DFT results

AMSET without the carriers' screening of phonons (r²SCAN's bands fitted to HSE06's, with spin-orbit coupling) run on LaRuH5 (Immm) finished: AMSET carrier mobility at a p-type doping level of 10¹⁹ cm⁻³ and T = 300 K = 18 cm2/V·s, polar optical phonon scattering rate of holes in the pure crystal at 300 K = 93.8 per ps, ratio of POP to total scattering rate for holes in the pristine crystal at T = 300 K = 98 %
AMSET (r²SCAN's bands fitted to HSE06's, with spin-orbit coupling) run on sodium cuprate(III) (C2/m) finished: AMSET carrier mobility at a p-type doping level of 10¹⁹ cm⁻³ and T = 300 K = 3 cm2/V·s, polar optical phonon scattering rate of holes in the pure crystal at 300 K = 111.5 per ps, ratio of POP to total scattering rate for holes in the pristine crystal at T = 300 K = 94 %